Simulation summary

According to PET-MAD-S 1.6 (machine-learned potential), Ca3IrSn3 (C2/m) has a bulk modulus of 49 GPa.
At the DFT-PBEsol level, LaRuCoB2 (I-4m2, no. 119) shows a density of states within about 0.4 eV of the Fermi energy of 0.483 states/eV per atom.
At the r2SCAN+D3(BJ) level, a neutral W-on-Ti antisite in W2TiMoS8 (P3m1) (48-atom cell, from the pure elements) shows a formation energy of 1.88 eV.
At the DFT-r2SCAN level, F_P in molybdenum phosphide (MoP) (P-6m2, no. 187) (doped with 5.56% fluorine) shows a length of lattice vector a of 3.216 Å, a c lattice constant of 3.208 Å, a mean distance between the dopant and its 6 nearest neighbours of 2.515 Å and a ΔV/V (per-atom volumes) of -0.365 %.
At the DFT-HSE06 level, a (100) slab of IrPt (P4/nmm, no. 129) (6.8 Å thick film) (remark: doubtful: it includes the strain energy of another functional's geometry) shows a surface energy per unit area of 2.66 J m-2.
At the DFT-r2SCAN level, the (110) surface of WAg (Cmme) (10.3 Å film) shows an electron work function of 4.35 eV.
According to DFT-HSE06, B_C in YCoC (P42/mmc, no. 131) (1/8 substitution) (remark: doubtful: it includes the strain energy of another functional's geometry) has a ΔE_sub of 0.67 eV.
At the SevenNet-l3i5 (machine-learned potential) level, Au2AgZn (R-3m) shows a volume of 17.5 Å3/atom.
According to DFT-PBEsol, Nb3W4Mo (P4mm, no. 99) has a density of states within about 0.2 eV of the Fermi energy of 0.561 states/eV per atom, a G_VRH of 100.3 GPa, an isotropic Young's modulus in the Voigt–Reuss–Hill (VRH) scheme of 266.4 GPa, a c11 of 435.2 GPa, a c12 of 177.8 GPa and a c13 of 170.6 GPa.
At the MS0 level, La2Pt2GaGe5 (Amm2) (remark: doubtful: it includes the strain energy of another functional's geometry) shows an E_mix (ref. LaPtGa3 and LaPtGe3, both I4mm) of -10.80 meV atom⁻¹.
At the DFT-PBEsol level, a neutral Fe vacancy (site 2 of 6) in MnFe14Co (Cmmm) (32-atom cell, from the pure elements) shows a formation energy of 2.40 eV.
At the DFT-HSE06 level, the (010) surface of Fe9Ge (C2/m) (7.9 Å film) shows a density of states within about 0.2 eV of the Fermi energy of 0.343 states/eV per atom, a spin polarization ratio near the Fermi energy of -39.71 % and a maximum spin magnetic moment on a single atom of 3.174 μ_B.
According to DFT-HSE06, Te_Ca (site 2 of 2) in calcium orthovanadate (Ca3V2O8) (C2/m, no. 12) (1/12 substitution) (remark: doubtful: two programs disagree under PBEsol) has a maximum spin magnetic moment on a single atom of 0.395 μ_B.
At the DFT-r2SCAN level, a neutral In vacancy (site 6 of 6) in In9Ga2Sn (Pmmm) (24-atom cell) shows a density of states within about 0.4 eV of the Fermi energy of 0.438 states/eV per atom.
According to DFT-PBEsol, Ru_Ti (q = 0) (site 2 of 2) in Ti3WRu4 (R-3m, no. 166) (32-atom simulation cell, with respect to the elemental phases) has a formation energy of 1.78 eV.
According to rev-vdW-DF2, P_S (site 2 of 6) in Hf5S6Te4 (P3m1, no. 156) (1/18 substitution) (remark: doubtful: the average over energy may be far from the value at the Fermi level itself, and can even change the other way) has a density of states within about 0.4 eV of the Fermi energy of 0.274 states/eV per atom.
At the DFT-HSE06 level, Sb_i (q = 0) in Ba2AuSb (P4/mmm, no. 123) (32-atom simulation cell, with respect to the elemental phases) (remark: doubtful: it includes the strain energy of another functional's geometry) shows a formation energy of 1.24 eV.
According to HSE06+D3, PbMnBr4 (P2/m) has an average spacing between neighboring layers of 6.389 Å.
At the DFT-r2SCAN level, v_Te (q = 0) (next to 3 Ba, 2 Ca and 1 Y) in Ba2CaYTe4 (P2/m, no. 10) (32-atom simulation cell, with respect to the elemental phases) shows a formation energy of 4.62 eV.
According to DFT-r2SCAN, Mg2Au3Ag4 (C2/m, no. 12) has a density of states within about 0.4 eV of the Fermi energy of 0.259 states/eV per atom.
At the r2SCAN+rVV10 level, Pd_Sn in alpha-tin monoxide (1/16 substitution) shows a length of lattice vector a of 3.803 Å, a c lattice constant of 4.778 Å, a mean distance between the dopant and its 4 nearest neighbours of 2.006 Å and a ΔV/V (per-atom volumes) of 0.880 %.
At the DFT-PBEsol level, Sn_Al in WFe2Al (P4/mmm, no. 123) (1/8 substitution) shows a density of states within about 0.4 eV of the Fermi energy of 0.878 states/eV per atom, a spin polarization ratio near the Fermi energy of 42.20 %, a total spin magnetic moment of the cell of 8.439 μ_B and a maximum spin magnetic moment on a single atom of 0.706 μ_B.
At the DFT-r2SCAN level, Ti5Si (Cmmm, no. 65) shows a density of states within about 0.4 eV of the Fermi energy of 1.160 states/eV per atom.
According to PBE0-1/3, v_N (q = 0) (site 1 of 2) in Al2NP (P3m1, no. 156) (32-site supercell) (remark: doubtful) has a total spin magnetic moment of the cell of 0.500 μ_B and a maximum spin magnetic moment on a single atom of 0.043 μ_B.